HSE06 gives interstitial Cr in zinc-blende BP (space group F-43m) a nearest-neighbour Cr–B distance, charge state +2 of 2.06 angstrom, a nearest-neighbour Cr–B distance, charge state +1 of 1.98 angstrom and a nearest-neighbour Cr–B distance, charge state 0 of 2.00 angstrom.